1. Mg3SiO4F2 (Pnma): DFT (r2SCAN) G 73 GPa, modulus of elasticity 183 GPa